Ba2BiSbO6 (010) (space group C2/m, #12), 6.0 Å film by BEEF-vdW → electron affinity 3.12 eV
ordered In0.2Ga0.8Sb (space group Imm2, #44) by PBEsol (remark: doubtful) → refractive index at 589 nm 4.016, extinction coefficient at 589 nm 1.926